Computed values

MgZnSi2O6 (space group C2/c) by rSCAN (remark: doubtful) → directional harmonic mean hole mass ⟨1/m_h*⟩⁻¹ 4.920 m_e
kyanite (Al₂SiO₅), pressurized to 3 GPa by DFT (PBEsol) → directional harmonic mean hole mass ⟨1/m_h*⟩⁻¹ 2.312 m_e